Simulation summary

According to WC, ZnTaNbN4 (Imma) (remark: doubtful: the cell and its end members may not have kept one structure) has an E_mix (ref. ZnTa2N4 and ZnNb2N4, both Fd-3m) of 0.879 meV atom⁻¹.
At the r2SCAN meta-GGA level, ZnLaGe2 (Cmcm) (remark: doubtful: it includes the strain energy of another functional's geometry) shows a formation enthalpy of -0.60 eV/atom.
At the optB88-vdW level, GaInTe2 (P-3m1) shows a calculated Eg (direct) of 0.272 eV.
According to r2SCAN meta-GGA, the (010) MoV3 surface (Immm) (12.8 Å thick film) has a work function φ of 4.80 eV.